Q: What does TASK give for AsGaIn≡As• near Al₂O₃ on As-terminated In₀.₅Ga₀.₅As(001) (0.9 Å deep in In₀.₅Ga₀.₅As, interface 1, top As-terminated In₀.₅Ga₀.₅As(001)/Al₂O₃ interface) (remark: one site in one model; shallow levels aren't counted; the carrier is trapped on other atoms nearby)?
A: The thermodynamically stable charge state for EF at the In₀.₅Ga₀.₅As valence band maximum is 0.00 e and the equilibrium charge state with EF at the conduction band edge of In₀.₅Ga₀.₅As is -1 e.